DFT results

r2SCAN+rVV10 predicts that the reaction W-O + H2 → W-H + H-O of one molecule with one W-O bond in WO₃ in non-crystalline form (at one 1.69 Å bond picked as typical, with the attacked W bonded to 5 O, and the leaving O to 1 W) (remark: a learned potential made the glass; its cells are open ones, with large voids; reducing the cations instead may be far more favourable; the attacked bond doesn't fully break) has a zero-point energy (ZPE) contribution to the transition state energy, referenced to the isolated molecule and the empty glass of 0.11 eV and a ZPE(products) − ZPE(free reactant molecule) − ZPE(empty glass) of 0.24 eV.
r2SCAN molecular dynamics gives the recoil ejection of SiHCl2 from the surface of H-terminated Si(110) (one H per surface Si) after addition of 1.6 HCl per nm² (kick along the outward normal to the group SiHCl2 as a whole, which has 1 Si-Si bond to the surface and whose Si lies 1.09 Å below the highest atom, 1.25 nm² cell at 0 K) (remark: this method missed its lab check on differences between elements' cohesive energies; the threshold for a recoil of one of its atoms alone could be quite different) a threshold recoil energy of 4.02 eV and a threshold recoil energy as a multiple of the removal energy without relaxation of 1.44.